Computed values

Within PBEsol, AsBi<sub>3</sub>Ca<sub>8</sub>O<sub>2</sub> in Amm2 is found to have a cell volume per atom of 25.1 Å³ per atom. A (0001) film of Ir<sub>2</sub>Mg<sub>6</sub>Rh (~8 Å thick, indexed on the ordered crystal's axes, outermost Mg replaced by Ag) was studied in HISS, where its density of states within about 0.2 eV of the Fermi energy equals 0.427 states/eV per atom. Boron-site phosphorus in B<sub>2</sub>Nb<sub>3</sub>Ru<sub>5</sub> in P4/mbm (substitution level 1/8) was studied in r2SCAN+D3(BJ), where its density of states within about 0.4 eV of the Fermi energy equals 0.405 states/eV per atom. A neutral H interstitial in Cs2TiP2 in Ibam (30-atom cell) was studied in DD-RSH-CAM, where its computed width of the largest electronic gap close to E<sub>F</sub> equals 1.314 eV, its computed electronic gap between occupied and empty levels equals 1.314 eV, its total spin magnetic moment of the cell equals 1 Bohr magnetons and its largest on-site spin moment equals 0.599 Bohr magnetons. Within LDA, titanium aluminide in I4<sub>1</sub>/amd is found to have a density of states within about 0.2 eV of the Fermi energy of 0.622 states/eV per atom and a mean carrier speed at the Fermi energy of 2.668 10⁵ m/s. Gallium-site indium in GaGeMn in P4/nmm (substitution level 1/8) was studied in r2SCAN, where its substitution energy E<sub>sub</sub> equals 0.37 eV. Within LDA, chromium-site molybdenum (6-fold site) in AgCr<sub>3</sub>O<sub>8</sub> in P-1 (substitution level 1/9) (remark: doubtful: the moment doesn't fit the electron count, so bands are partly filled on this k-mesh) is found to have a total spin magnetic moment of the cell of 8.723 Bohr magnetons and a largest on-site spin moment of 2.758 Bohr magnetons. A neutral Nb vacancy in NbMn2 in P63/mmc (36-atom cell, Nb-rich) was studied in PBEsol, where its E<sub>form</sub> equals 3.39 eV.